Computed values

With r2SCAN on HSE06 geometries, we obtain for the Mn interstitial in diamond cubic Si (charge 0, spin 3/2, about C3v symmetry, nucleus: Si with 4 Si at 2.34 to 2.42 Å and 1 Mn at 2.43 Å, 2.43 Å from the atom with the most spin, mean of 3 alike) (remark: the isotropic part lacks core polarization) an isotropic ²⁹Si hyperfine parameter A_iso of 13.9 MHz and a b(²⁹Si) (A∥ = a + 2b) of 2.11 MHz.